Within DFT (r2SCAN), InPt6Pd2 (space group P42/mnm) is found to have a ⟨q_Bader⟩(Pd) of 0.01 e, a ⟨q_Bader⟩(Pt) of -0.19 e and a ⟨q_Bader⟩(In) of 1.10 e.